First-principles data

[r²SCAN] Au2MnAl (space group No. 123): density = 12.26 g/cm³, energy above competing phases = 9 meV/atom, cohesive energy = 3.79 eV/atom, states at Fermi level = 0.28 per eV per atom
[r²SCAN] CaPt2Cu3 (space group No. 191): theoretical band gap = 0.0 eV
[r²SCAN+U] Cs2KCeI6 (space group No. 87): energy of formation = -1.8 eV per atom
[LDA] BiHgS2Cl (space group No. 11): density = 6.82 g/cm³